The reaction [C4H9S]* + MoOCl4 → Cl* + [C4H9S]MoOCl3 at a full inhibitor layer of butanethiol (bound by BuSH → C4H9S* + ½ H2; 5.6 per nm²) on clean TiN(100) (surface cell area 1.78 nm², p = 10 Pa) was studied in transition-state theory on r²SCAN+rVV10 (remark: not checked against measurements; from a constrained structure, not a true saddle; the products lie above the transition state; the reference layer relaxed to a lower form; the top may be a constrained point on the way into the layer; with estimated vibrations), where its log10 of the reaction probability per collision (400 °C) equals -11.3.

the gas-phase reaction HfCpCl3 + SiH(OSiH3)3 → HfHCl3 + Si(OSiH3)3(cyclo[CHCHCHCHCH]) (second reactant: a molecular model of a hydride; surface modeled: silica) was studied in transition-state theory with Eckart tunneling on ωB97M-V//ωB97X-D3(BJ) (remark: not checked against measurements; another of the model's groups binds in the highest saddle, which may lie too low), where its log10 of the reaction probability per collision (100 °C, high-pressure limit) equals -26.7, its log10 of the reaction probability per collision (200 °C, high-pressure limit) equals -22.6, its log10 of the reaction probability per collision (300 °C, high-pressure limit) equals -20.0 and its log10 of the reaction probability per collision (400 °C, high-pressure limit) equals -18.1.

the gas-phase oxidative addition Ru(dmbd)(CO)2 + H2O → RuH(dmbd)(OH)(CO)2 (dmbd: 2,3-dimethylbutadiene) was studied in transition-state theory with Eckart tunneling on ωB97M-V//ωB97X-D3(BJ) (remark: this method missed its lab check on rates; part of the path wasn't followed, so the barrier may be higher; may be far slower at low pressure), where its log10 of the reaction probability per collision (100 °C, high-pressure limit) equals -17.5, its log10 of the reaction probability per collision (200 °C, high-pressure limit) equals -14.8, its log10 of the reaction probability per collision (300 °C, high-pressure limit) equals -13.0 and its log10 of the reaction probability per collision (400 °C, high-pressure limit) equals -11.7.

the oxidative addition reaction [Ru(tmm)(CO)₂] + NH₃ → [RuH(NH₂)(tmm)(CO)₂] in the gas phase (tmm: trimethylenemethane) was studied in transition-state theory with Eckart tunneling on ωB97M-V//ωB97X-D3(BJ) (remark: this method missed its lab check on rates; may be far slower at low pressure; the pair may be trapped as a complex), where its log10 of the reaction probability per collision (100 °C, high-pressure limit) equals -18.4, its log10 of the reaction probability per collision (200 °C, high-pressure limit) equals -15.4, its log10 of the reaction probability per collision (300 °C, high-pressure limit) equals -13.5 and its log10 of the reaction probability per collision (400 °C, high-pressure limit) equals -12.1.

The reaction TaCl5 → TaCl2* + Cl* + Cl* + Cl* (in which further bonds part too) on clean Mo(110) (surface cell area 1.12 nm², p = 10 Pa) was studied in transition-state theory on r²SCAN+rVV10 (remark: this method missed its lab check on sticking probabilities; a higher saddle may lie on the way; an upper limit; no saddle was found), where its log10 of the reaction probability per collision (250 °C) equals 0.0.

Within transition-state theory with Eckart tunneling on ωB97M-V//ωB97X-D3(BJ), the gas-phase reaction HfCp2Cl2 + Si(NH2)3 → HfCp2Cl + SiCl(NH2)3 (second reactant: a molecular model of a K centre, which is a threefold Si with an unpaired electron; surface modeled: silicon nitride) (remark: not checked against measurements; a far lower saddle may exist; another path may be far faster; strong spin-orbit coupling is left out) is found to have a log10 of the reaction probability per collision (100 °C, high-pressure limit) of -8.7, a log10 of the reaction probability per collision (200 °C, high-pressure limit) of -8.2, a log10 of the reaction probability per collision (300 °C, high-pressure limit) of -7.9 and a log10 of the reaction probability per collision (400 °C, high-pressure limit) of -7.7.

the gas-phase abstraction AlH(CH3)2 + CH3 → AlH(CH2)(CH3) + CH4 was studied in transition-state theory with Eckart tunneling on ωB97M-V//ωB97X-D3(BJ), where its log10 of the reaction probability per collision (100 °C, high-pressure limit) equals -9.6, its log10 of the reaction probability per collision (200 °C, high-pressure limit) equals -8.5, its log10 of the reaction probability per collision (300 °C, high-pressure limit) equals -7.7 and its log10 of the reaction probability per collision (400 °C, high-pressure limit) equals -7.1.

Ru(CH₂CHCHCH₂)(CO)₂ + SiH₄ → RuH(CH₂CHCHCH₂)(SiH₃)(CO)₂ (gas phase, oxidative addition) was studied in transition-state theory with Eckart tunneling on ωB97M-V//ωB97X-D3(BJ) (remark: this method missed its lab check on rates; in ωB97M-V at 300 °C it's limited by collisions, so only an upper bound; a far lower saddle may exist; overstated, as the saddle lies below the reactants; may be far slower at low pressure), where its log10 of the reaction probability per collision (100 °C, high-pressure limit) equals 0.0, its log10 of the reaction probability per collision (200 °C, high-pressure limit) equals 0.0, its log10 of the reaction probability per collision (300 °C, high-pressure limit) equals 0.0 and its log10 of the reaction probability per collision (400 °C, high-pressure limit) equals 0.0.

The reaction N-H* + MoCl5 → N-MoCl4* + HCl at a full inhibitor layer of butanoic acid (bound by nPrCOOH + NH2* → C4H7O2* + NH3; 4.3 per nm²) on a-Si₃N₄ slab terminated by NH₂ (4.3 nm⁻²) and NH (4.3 nm⁻²) (surface cell area 1.16 nm², p = 10 Pa) was studied in transition-state theory on rev-vdW-DF2//r²SCAN+rVV10 (remark: not checked against measurements; from a constrained structure, not a true saddle; its edge-sharing tetrahedra may be unusually reactive; one patch of a glass that a learned potential made; the slab has a lower form; with estimated vibrations), where its log10 of the reaction probability per collision (400 °C) equals -16.5.

the gas-phase abstraction Al(CH3CH(CH3)O)(CH3)2 + CH3 → Al(CH3CH(CH3)O)(CH2)(CH3) + CH4 was studied in transition-state theory with Eckart tunneling on ωB97M-V//ωB97X-D3(BJ), where its log10 of the reaction probability per collision (100 °C, high-pressure limit) equals -10.5, its log10 of the reaction probability per collision (200 °C, high-pressure limit) equals -9.4, its log10 of the reaction probability per collision (300 °C, high-pressure limit) equals -8.6 and its log10 of the reaction probability per collision (400 °C, high-pressure limit) equals -8.0.

The reaction Ru(EtCp)(NC4H4) → C11H12NRu* + H* (by C-H scission; Ru(EtCp)(NC4H4) = (ethylcyclopentadienyl)(pyrrolyl)ruthenium) on bare C54-TiSi₂(001) slab (surface cell area 1.57 nm², p = 10 Pa) was studied in transition-state theory on optB88-vdW//r²SCAN+rVV10 (remark: r2SCAN+rVV10 missed its lab check on sticking probabilities; its electronic state is in doubt; the slab has a lower form), where its log10 of the reaction probability per collision (250 °C) equals 0.0.

Within transition-state theory with Eckart tunneling on ωB97M-V//ωB97X-D3(BJ), the reaction of Zn(C₂H₅)₂ with HI to form Zn(C₂H₅)I and C₂H₆ in the gas phase (remark: this method missed its lab check on rates) is found to have a log10 of the reaction probability per collision (100 °C, high-pressure limit) of -7.2, a log10 of the reaction probability per collision (200 °C, high-pressure limit) of -6.5, a log10 of the reaction probability per collision (300 °C, high-pressure limit) of -6.1 and a log10 of the reaction probability per collision (400 °C, high-pressure limit) of -5.7.

Within transition-state theory on rev-vdW-DF2//r²SCAN+rVV10, the reaction RuEt(CO)2* + H2 → RuH(CO)2* + C2H6 (with further changes of bonds) on Si(100)-(2×1), with one H on each dimer atom, carrying the product of Si-H* + RuCpEt(CO)2 → Si-RuEt(CO)2* + CpH (surface cell area 1.18 nm², p = 10 Pa) (remark: not checked against measurements; a lower path may exist) is found to have a log10 of the reaction probability per collision (250 °C) of -3.2.

the gas-phase reaction MoOF4 + SiH3OH → MoO(OSiH3)F3 + HF (second reactant: a molecular model of a lone silanol, in its smallest model; surface modeled: silica) was studied in transition-state theory with Eckart tunneling on ωB97M-V//ωB97X-D3(BJ) (remark: not checked against measurements), where its log10 of the reaction probability per collision (100 °C, high-pressure limit) equals -7.0, its log10 of the reaction probability per collision (200 °C, high-pressure limit) equals -6.6, its log10 of the reaction probability per collision (300 °C, high-pressure limit) equals -6.3 and its log10 of the reaction probability per collision (400 °C, high-pressure limit) equals -6.1.

Within transition-state theory on optB88-vdW//r²SCAN+rVV10, the reaction [C2H5O]* + MoO2Cl2 → Cl* + [C2H5O]MoO2Cl at a full inhibitor layer of ethanol (bound by EtOH + OH* → C2H5O* + H2O; 4.1 per nm²), less one molecule per cell, on a-TiO₂ with a surface OH coverage of 4.1 per nm² (surface cell area 1.46 nm², p = 10 Pa) (remark: not checked against measurements; no saddle was found; one patch of a glass that a learned potential made; the products lie above the transition state; with estimated vibrations) is found to have a log10 of the reaction probability per collision (400 °C) of -0.2.

Within transition-state theory on optB88-vdW//r²SCAN+rVV10, the reaction O-H* + Ru(EtCp)2 → O-Ru(EtCp)* + EtCpH (Ru(EtCp)2 = bis(ethylcyclopentadienyl)ruthenium) at a full inhibitor layer of acetylacetone (enol) (bound by Hacac + OH* → C5H7O2* + H2O; 3.0 per nm²), less one molecule per cell, on hydroxylated ZrO₂(1̄11) in the monoclinic phase, with 4.5 bridging OH/nm² (surface cell area 1.33 nm², p = 10 Pa) (remark: not checked against measurements; no saddle was found; the products lie above the transition state; the reference layer relaxed to a lower form; with estimated vibrations) is found to have a log10 of the reaction probability per collision (250 °C) of -13.7.